{"compound": "AlN", "space_group": "P6_3mc, #186", "system": "wurtzite, (0001)[2-1-10] shear, all other stress components relaxed", "method": "r2SCAN meta-GGA", "strain along the plane normal under 1.4% shear [%]": 0.0, "strain along the plane normal under 3.5% shear [%]": 0.1, "strain along the plane normal under 7% shear [%]": 0.3, "strain along the plane normal under 10.5% shear [%]": 0.6, "strain along the plane normal under 14% shear [%]": 0.9, "strain along the plane normal under 17.5% shear [%]": 1.3}
{"compound": "NiSi", "space_group": "Pnma", "system": "MnP-type structure, axes b < a < c, in shear on (010) along [100], other stresses relaxed", "method": "r2SCAN meta-GGA", "strain along the plane normal under 16.4% shear [%]": 5.7, "strain along the plane normal under 17.5% shear [%]": 6.6, "strain along the plane normal under 18.4% shear [%]": 7.5, "strain along the plane normal under 19.2% shear [%]": 16.1, "strain along the plane normal under 21% shear [%]": 16.9}
{"compound": "Al2O3", "space_group": "R-3c", "system": "corundum-type structure, in shear on (11-20) along [1-100], other stresses relaxed", "method": "r2SCAN meta-GGA", "remark": "past the first instability in r2SCAN", "strain along the plane normal under 17.5% shear [%]": 2.5, "strain along the plane normal under 19.2% shear [%]": 3.1, "strain along the plane normal under 21% shear [%]": 3.6}
{"compound": "GaN", "space_group": "P6_3mc, #186", "system": "ordered alloy with In substituting for 1 of 2 Ga atoms, wurtzite, charge-neutral GaInN2 cell, space group P3m1, In occupying entire (0001) planes, (10-10)[-12-10] shear with all other stress components relaxed", "method": "r2SCAN meta-GGA", "strain along the plane normal under 1.4% shear [%]": 0.0, "strain along the plane normal under 3.5% shear [%]": 0.1, "strain along the plane normal under 7% shear [%]": 0.4, "strain along the plane normal under 10.5% shear [%]": 0.9, "strain along the plane normal under 14% shear [%]": 1.5, "strain along the plane normal under 17.5% shear [%]": 2.1}
{"compound": "Si", "space_group": "Fd-3m, #227", "system": "under equibiaxial tensile strain in the (111) plane, relaxed along the normal", "method": "r2SCAN meta-GGA", "perpendicular strain ε_⊥ at an in-plane biaxial strain of 24% [%]": -6.2}